Crystal	Space group	Case	Functional	Remark	Result
Ag3Bi3TiS8	R-3m, #166	-	r2SCAN+SOC	The undoped crystal's own electrons and holes change the coefficient by 10 μV/K or more up to 10¹⁸ per cm³ at 600 K and up to 10¹⁹ at 900 K, and the second set's often at heavier doping and lower temperature too. Those values hang on the gap, and on giving electrons and holes the same relaxation time. r2SCAN usually makes a gap too narrow. HSE06 gives these bands a gap of 0.89 eV	undoped thermopower S at room temperature with relaxation time inversely proportional to the DOS 895 μV/K; undoped thermopower S at 600 K with relaxation time inversely proportional to the DOS 440 μV/K; undoped thermopower S at 900 K with relaxation time inversely proportional to the DOS 294 μV/K
YNi4In	F-43m, #216	-	r²SCAN	-	superconducting transition temperature for μ* = 0.10 0.00 K; superconducting transition temperature for μ* = 0.16 0.00 K
TlHoSe2	R-3m, #166	-	r2SCAN+rVV10	-	maximum phonon frequency 201 cm-1; highest LO phonon frequency at Γ 201 cm-1; phonon band centre 102 cm-1; first-moment Debye temperature 196 K; width of the widest forbidden frequency range between phonon bands 7 cm-1; zero-point vibrational energy (ZPVE) 19.0 meV per atom
Ba2GaAsO	P21/m, #11	-	HSE06	-	high-frequency dielectric constant 9.53; index of refraction (n) 3.09; linear birefringence 0.612; normal-incidence reflectivity from ε∞ 0.261; electronic part of the polarisability (αel) 23.7 Å³ per formula unit
Na2HPO3·5H2O	Pmn21, #31	-	r2SCAN and r2SCAN+rVV10	-	highest LO frequency of the IR-active modes 3603 cm-1
monoclinic aluminum orthoniobate	-	conduction electrons	r2SCAN+SOC	-	absolute Seebeck coefficient S(T = 300 K) at doping level N = 1e+18 cm⁻³ -638 μV/K; absolute Seebeck coefficient S(T = 300 K) at doping level N = 1e+19 cm⁻³ -440 μV/K; absolute Seebeck coefficient S(T = 300 K) at doping level N = 1e+20 cm⁻³ -245 μV/K; absolute Seebeck coefficient S(T = 300 K) at doping level N = 1e+21 cm⁻³ -71 μV/K
Ca3MgFe2(CO3)6	P-1	-	r2SCAN+U	without LO-TO splitting	highest optical phonon frequency at Γ 1449 cm-1
Bi2O2Se (bismuth oxyselenide)	I4/mmm, #139	-	r²SCAN	-	pressure shift rate of the highest-frequency vibrational mode 6.0 cm-1/GPa; −∂ln ν/∂ln V for the topmost phonon mode 1.17; minimum mode Grüneisen parameter for frequencies at or above 50 cm-1 0.76; bulk modulus (K) 85 GPa